Simulation summary

* strontium yttrium vanadium oxide Sr2YV3O8 (space group P4/mmm, No. 123): r2SCAN magnetic moment 0.43 μB per atom
* wurtzite zinc(II) oxide, -1.2% strain applied along the [0001] axis: PBE mean lateral strain ε_lat 0.386 %
* GeSi7 (space group R3m, No. 160), (0001)-plane biaxial strain: +0.8%: PBEsol a-axis lattice constant 3.892 Å, c-axis length 37.66 Å, ρ 2.716 g/cm3, average nearest-neighbor distance 2.359 Å, shortest bond length from Si to its first coordination sphere 2.347 Å, longest Si bond length in the first coordination shell 2.402 Å
* europium cobalt carbide EuCo2C2 (space group I4/mcm, No. 140): PBE+U formation enthalpy 0.17 eV atom⁻¹
* SnGe3 (space group P63mc): LDA electronic DOS in a window of about ±0.2 eV centered on the Fermi energy 0.063 states/eV per atom
* InSb3Se3Te3 (space group R3m): r²SCAN+rVV10 calculated band gap Eg 0.21 eV
* Zr8Mo4CN3 (space group P-3m1): PET-OMAD-S (machine-learned potential) (remark: without LO-TO splitting) highest-frequency Γ mode without LO–TO splitting 549 cm-1
* Ba2TiMnSb4 (space group I-4m2), +2.25% shear strain between [110] and [001]: PBEsol (remark: doubtful) magnetic moment 0.38 μB per atom
* ZrGeTe4 (space group Cmc21, No. 36), -3.6% uniaxial deformation along [001], cell otherwise fixed: PBE calculated smallest valence-to-conduction band gap at the same k-point 0.394 eV
* ZrN (space group P63/mmc): RPBE (remark: doubtful) ⟨vF⟩ 4.507 10⁵ m/s
* TiZn2 (space group P63/mmc), -0.5% uniaxial strain along [11-20]: PBE electronic DOS in a window of about ±0.4 eV centered on the Fermi energy 0.671 states/eV per atom, spin polarization around the Fermi energy -11.90 %, maximum local spin moment 0.895 μB, strain-induced change in total energy 0.245 meV atom⁻¹, stress along the uniaxial loading direction (positive for tension) -0.864 GPa
* In2AlP2As (space group Cm, No. 8), -2% strain applied along the [010] axis: r2SCAN calculated smallest valence-to-conduction band gap at the same k-point 1.360 eV